First-principles data

| crystal | space group | case | theory | result |
|---|---|---|---|---|
| C | Fd-3m | N on C's site next to N on C's site, charge +1, spin 1/2, about D3d symmetry, nucleus: C with 4 C at 1.54 Å, 4.85 Å from the atom with the most spin, mean of 6 alike | PBEsol on HSE06 geometries | isotropic ¹³C hyperfine coupling constant 1.78 MHz; ¹³C anisotropic hyperfine parameter b (A∥ = a + 2b) 0.21 MHz; spin density integrated over the atom's Voronoi cell 0.002 electrons |
| 4H-carborundum | P6$_3$mc, #186 | F$_\text{C}$–Si$_\text{C}$, 4H polytype, charge 0, spin 1/2, on the quasi-cubic site of C and the quasi-cubic site of C, about C1 symmetry, nucleus: C with 4 Si at 1.86 to 1.89 Å, 4.98 Å from the atom with the most spin | HSE06 | isotropic ¹³C hyperfine coupling constant 25.1 MHz; ¹³C anisotropic hyperfine parameter b (A∥ = a + 2b) 1.94 MHz; spin density integrated over the atom's Voronoi cell 0.021 electrons; spin-up minus spin-down s occupation in the atom's PAW sphere 0.004 electrons; spin-up minus spin-down p occupation in the atom's PAW sphere 0.010 electrons |